First-principles data

single W adatom on Al(111) with Pb in a quarter of its top layer
functional: r2SCAN+rVV10
remark: not checked against measurements; a lower route may have been missed; the adatom is metastable, as it's lower once it enters or rearranges the surface; it may sink or react before it hops; the added element's arrangement is assumed
minimum activation energy for surface diffusion by hopping: 0.859 eV
adatom–surface atom exchange barrier, E_ex: 0.627 eV

a single O adatom on Nb(110)
functional: r2SCAN+rVV10
remark: this method missed its lab check on barriers
minimum activation energy for surface diffusion by hopping: 0.584 eV